B4P2AsSb (R3m); r2SCAN+D4; energy of formation -0.09 eV/atom
orthorhombic Pb8S5Se3 (Pmm2), neutral H interstitial, 32-atom simulation cell, with respect to the elemental phases; PET-OMat-S (machine-learned potential); defect formation energy 0.79 eV